Simulation summary

Calculations on the manganese rhenium oxide Mn3ReO6 (space group P-1) with PBE+U yield a heat of formation of -2.00 eV atom⁻¹. Calculations on the scandium yttrium nitride Sc2YN3 (space group C2/m) with PET-OMat-S (machine-learned potential) yield a heat of formation of -1.86 eV atom⁻¹. With GGA-PBEsol, we obtain for the scandium aluminum oxide ScAl3O6 (space group R3) a heat of formation of -3.23 eV atom⁻¹. Calculations on AlBN2 (space group P-3m1) with rev-vdW-DF2 yield a heat of formation of -0.53 eV atom⁻¹. With GGA-PBEsol, we obtain for HfSi3O8 (space group R3m) a heat of formation of -2.94 eV atom⁻¹. With SevenNet-0 (machine-learned potential), we obtain for SnGeO4 (space group C2/m) a heat of formation of -1.46 eV atom⁻¹. Calculations on the titanium platinum sulfide TiPtS4 (space group P2/m) with MACE-MPA-0+D3(BJ) (machine-learned potential) yield a heat of formation of -0.83 eV atom⁻¹. Calculations on the Co-Rh compound CoRh (space group Cmcm) with PET-OMat-S (machine-learned potential) (remark: not the ground state) yield a heat of formation of 0.05 eV atom⁻¹.